Within r2SCAN, TlBi3V2O10 (space group P1) is found to have an enthalpy of formation of -1.87 eV per atom.
AgIn5S8 (space group C2) was studied in r²SCAN+rVV10, where its enthalpy of formation equals -0.67 eV per atom.
Within r2SCAN, Ba3Ga3Si (space group Imm2) is found to have an enthalpy of formation of -0.52 eV per atom.
Li3Mn2NpS6 (space group C2/m) was studied in r2SCAN, where its enthalpy of formation equals -1.42 eV per atom.
Within r²SCAN+rVV10, ScSnTe3 (space group P21/m) is found to have an enthalpy of formation of -0.79 eV per atom.
Lu2Mo3O12 (space group P-421m) was studied in r2SCAN, where its enthalpy of formation equals -2.69 eV per atom.
Within r²SCAN+rVV10, Ba2SrBi2 (space group Cmc21) is found to have an enthalpy of formation of -1.12 eV per atom.
Ni4AuZn5 (space group P4/mmm) was studied in r2SCAN, where its enthalpy of formation equals -0.24 eV per atom.